Calculated properties

formula; symmetry; case; method; remark; ΔE_sub [eV]
YIrAl4Si2; #123; point defect Fe_Al, 1/16 substitution; HSE06 hybrid DFT; doubtful: it includes the strain energy of another functional's geometry; 0.16
Ca2Pt3PdZn4; P-4m2; Au substituting for Zn (site 2 of 3), 1 in 16; r2SCAN meta-GGA; -; 0.61
Ag3PS4; Pmn21; Zr substituting for Ag (site 1 of 2), 1 in 12; r2SCAN meta-GGA; -; -1.09
MnAl2Si; #194; point defect Fe_Al, 1/16 substitution; mBEEF; doubtful: it includes the strain energy of another functional's geometry; 0.00
stannite-type Cu2HgSnTe4; -; point defect Bi_Hg, 1/4 substitution; PET-MAD-S 1.6 (machine-learned potential); -; 0.95
TiNb3B4; Pmm2; S substituting for B (site 4 of 4), 1 in 16; HSE06 hybrid DFT; -; 0.71
HfZr3Se6Te2; #156; point defect Br_Se (site 2 of 6), 1/18 substitution; r2SCAN meta-GGA; doubtful: it includes the strain energy of another functional's geometry; 0.19
ZrNi8Zn3; #156; point defect Al_Zn (next to 12 Ni, 1 Zn and 3 Zr), 1/9 substitution; HSE06 hybrid DFT; -; -0.77
La6SnBi; #123; point defect Ga_Sn, 1/4 substitution; r2SCAN meta-GGA; -; 1.03
Cd3HgS4; #115; point defect Sb_S (next to 4 Cd), 1/16 substitution; DFT-LDA; doubtful: it includes the strain energy of another functional's geometry; 2.45
LiScI4; #12; point defect Se_I (next to 1 Li and 2 Sc), 1/24 substitution; DFT-LDA; doubtful: it includes the strain energy of another functional's geometry; 1.76
SrCu7O12; #204; point defect C_O, 1/24 substitution; r2SCAN meta-GGA; doubtful; 2.43
Cu2InGaSe4; #121; point defect Ge_Ga, 1/4 substitution; DFT (PBEsol); -; 1.35
NbMo2CrN4; #156; point defect B_N (next to 6 Mo), 1/16 substitution; MS0; doubtful: it includes the strain energy of another functional's geometry; 0.34
ZnN4H8Cl2; #12; point defect Br_Cl, 1/6 substitution; DFT (PBEsol); -; 0.28
Sc3Pd2Zn7; C2/m; Ni substituting for Pd, 1 in 6; r2SCAN meta-GGA; -; 0.84